DFT results

[transition-state theory on HSE06-D3(BJ)//r2SCAN+rVV10 with a CCSD(T) cluster correction] hydroxylated (101) face of α-cristobalite (SiO2) bearing 4.9 Q³ silanols per nm², etch step (*O)3SiF + HCOOH(g) → (*O)2SiF(OCHO) + *OH (HCOOH breaking the Si-O back bond), computational cell spanning 1.63 nm² in the surface plane (remark: r2SCAN+rVV10 missed its lab check on barriers): base-10 logarithm of the reaction rate in s⁻¹ per unoccupied site, starting from the gaseous reactant at 1 Torr and 25 °C = -12.9, base-10 logarithm of the reaction rate in s⁻¹ per unoccupied site, starting from the gaseous reactant at 1 Torr and 250 °C = -6.8, base-10 logarithm of the reaction rate in s⁻¹ per unoccupied site, starting from the gaseous reactant at 1 Torr and 600 °C = -3.4, log10 of the forward rate constant (s⁻¹) at 25 °C, starting from the adsorbed reactant = -12.0, log10 of the forward rate constant (s⁻¹) at 250 °C, starting from the adsorbed reactant = -1.5, log10 of the forward rate constant (s⁻¹) at 600 °C, starting from the adsorbed reactant = 4.1
[scalar-relativistic CCSD(T)] isolated Mo⁰–Tl⁰ atom pair, energies in the center-of-mass system, classical scattering by the repulsive branch of the lowest state identified (remark: not checked against measurements): cross section for momentum transfer at an energy of 100 eV = 5.68 Å²
[transition-state theory on ωB97M-V//PBE0-D3(BJ)] the gas-phase reaction Sr(NEtMe)2 → SrH(NEtMe) + MeN=CHMe (remark: not checked against measurements; the saddle lies below the separated products): decadic logarithm of k∞ in s⁻¹ at a temperature of 200 °C = 3.7, decadic logarithm of k∞ in s⁻¹ at a temperature of 300 °C = 6.1, decadic logarithm of k∞ in s⁻¹ at a temperature of 400 °C = 7.3
[DFT (PBEsol)] Ga0.75Sc0.25N (wurtzite), Al content 8.33% of cation sites, σ = 0, single SQS configuration, Ga32Sc12Al4N48 (remark: not checked against measurements): kt² = 7.8 %
[HSE06 (partly with r2SCAN force constants) + T-matrix and Boltzmann transport] rutile GeO2, Y substitutional on Ge (Y(Ge)), q = -1, defect density 1×10²⁰ cm⁻³, without phonon-carrier scattering (remark: the same calculation in r2SCAN missed its lab check on dopants that give free carriers; the defect's scattering is probably a little low): mean defect-induced phonon scattering rate at 1.5 THz = 47 ns⁻¹, mean defect-induced phonon scattering rate at 2 THz = 9.2 ns⁻¹, mean defect-induced phonon scattering rate at 3 THz = 13 ns⁻¹, mean defect-induced phonon scattering rate at 4 THz = 88 ns⁻¹, mean defect-induced phonon scattering rate at 6 THz = 100 ns⁻¹, mean defect-induced phonon scattering rate at 8 THz = 130 ns⁻¹
[rev-vdW-DF2] decomposition of adsorbed N(CH3)2 to adsorbed CH3NCH2 and adsorbed H on silicon-terminated HfSi(210) (indexed with b < c < a) (remark: not checked against measurements): ΔEr (each adsorbed species calculated separately) = 0.18 eV
[PBE0-D3(BJ) on r2SCAN+rVV10 geometries] vitreous Al2SiO5, reaction Si-O + H2O → Si-OH + H-O of one molecule with one Si-O bond, one site chosen for a low-lying TS, bond length 1.61 Å, attacked Si neighbors: 4 O, leaving O neighbors: 1 Si + 1 Al, Si–O–Al angle: 122° (remark: the same calculation in r2SCAN+rVV10 missed its lab check on reaction energies; a learned potential made the glass; other bonds change too; the search is unsure in glasses with a metal; the attacked bond doesn't fully break): E(product) − E(empty glass) − E(free molecule) = -0.40 eV
[B2GP-PLYP-D3(BJ)//ωB97X-D3(BJ)] the gas-phase dissociative electron attachment e⁻ + SiH3(CH2tBu) → SiH3⁻ + CH2tBu (remark: not checked against measurements): thermodynamic threshold energy at 0 K = 2.31 eV